Calculated properties

Within r2SCAN+rVV10, LiAu₃TiTe₄ (P-43m) is found to have a Te 5p orbital occupancy per atom of 4.6 and a DOS-weighted average of E − E_VBM over occupied Te 5p states of -3.29 eV.